Simulation summary

Compound; Symmetry; System; Functional; Result
RbErO2; R-3m; -; r²SCAN; "mean phonon frequency (Rb) 102 cm-1; mean phonon frequency (Er) 139 cm-1; mean phonon frequency (O) 366 cm-1"
trigonal Hf2CN4; P-3m1, trigonal; T = 300 K; r²SCAN; "median free path (heat carriers) 9.4 nm; median speed (heat carriers) 2.7 km/s; median lifetime (heat carriers) 3.5 ps"